crystal  space group  case  functional  remark  result
hydroxylated ZrO2(-111) in the monoclinic phase, with 4.5 bridging OH/nm²  -  H2O adsorbed on a full inhibitor layer of acetylacetone (enol) (bound by Hacac + OH* → C5H7O2* + H2O; 3.0 per nm²), cell footprint 1.33 nm², gas pressure set to 10 Pa  transition-state theory on optB88-vdW//r2SCAN+rVV10  r2SCAN+rVV10 missed its lab check on layers' densities and losses  log10 of the equilibrium fractional coverage by the intact molecule, ignoring reactions (250 °C) -5.5
sapphire (Al2O3)  -  H–Mg complex (H_i–Mg_Al), charge +2, C1 symmetry, local vibrational mode: the 2nd highest of 3, a bend or wag of H across its bond to O  HSE06 at r2SCAN's lattice  -  harmonic wavenumber 1262 cm-1
the reaction Rh(acac)(cod)* → Rh(CH3C(O)CHC(CH2)O)(cod)* + H* on Rh(111) precovered with 1.3 acac per nm²  -  1.57 nm² cell, acac: acetylacetonate, cod: 1,5-cyclooctadiene  r2SCAN+rVV10//rev-vdW-DF2  the same calculation in rev-vdW-DF2 missed its lab check on clean surfaces' barriers; any barrier to entering the layer is left out; the slab's lower magnetic state isn't used  energy of the transition state relative to the gas-phase reactant -2.58 eV
H:Si0.5Ge0.5(100)-(2×1) with both atoms of every dimer singly H-terminated  -  F atom (bonded to Si of the surface; one of 2 alike) of reacted SF6 (split into F4S (with no bond to the surface) and 2 × F (on Si)), adsorbate coverage of 0.82 per nm²  r2SCAN ΔSCF on r2SCAN+rVV10 geometries  not checked against measurements; one random arrangement of the alloy; other products may be lower  core-level F 1s binding-energy shift (relative to F bonded to S in gaseous SF6) -4.28 eV; initial-state part of the F 1s shift (relative to F bonded to S in gaseous SF6) -1.76 eV; final-state (screening) part of the F 1s shift (relative to F bonded to S in gaseous SF6) -2.52 eV
single gas-phase pair of neutral Mn and Cs atoms  -  lowest-lying state found, measured from the free-atom dissociation limit  scalar-relativistic LDA  not checked against measurements  interaction energy (0.3 Å apart) 8483.0 eV; interaction energy (0.35 Å apart) 5731.1 eV; interaction energy (0.4 Å apart) 4022.9 eV; interaction energy (0.45 Å apart) 2884.4 eV; interaction energy (0.5 Å apart) 2066.7 eV; interaction energy (0.6 Å apart) 1111.6 eV
non-crystalline In-Zn oxide of metal composition In:Zn = 1:1  -  O atom (neighbours Zn at 2.06 Å (which has 4 O), Zn at 2.07 Å (5 O), In at 2.07 Å (5 O), In at 2.19 Å (5 O); 2.52 Å from the defect) at an O vacancy (charge +2; the missing O was bonded to 3 In and 1 Zn; nearest metals Zn at 2.1 Å, In at 2.4 Å, In at 2.6 Å, In at 2.7 Å and Zn at 2.8 Å)  LAK ΔSCF on r2SCAN geometries  not checked against measurements; a learned potential made the glass; without the cell's charged background, about 0.2 eV higher per unit of positive charge  core-level O 1s binding-energy shift (relative to its element's mean in the defect-free film) 0.34 eV
wurtzite-structure GaN containing 33.3 at.% calcium and 16.7 at.% niobium relative to total cations  -  zero stress, one Ga24Ca16Nb8N48 special quasirandom structure (SQS)  r2SCAN+rVV10  -  mean Born effective charge of N (perpendicular to c) -2.82 e; mean Born effective charge of N (along c) -2.84 e
InGaZnO4  P2/m, monoclinic  vacancy–Li complex (VO–LiZn), Ga and Zn ordered in rows, charge 0, spin 1/2, on the O site with 3 In and 1 Zn at a mean 2.12 Å, about Cs symmetry, nucleus: Li with 4 O at 1.91 to 2.00 Å, part of the defect, 3.93 Å from the atom with the most spin  DFT-HSE06  this charge is never the stable one  isotropic ⁷Li hyperfine coupling a 0.37 MHz; axial ⁷Li hyperfine coupling b (A∥ = a + 2b) 0.76 MHz; quadrupole coupling eQVzz/h of ⁷Li -0.15 MHz; net spin on the atom (in its Voronoi cell) 0.043 electrons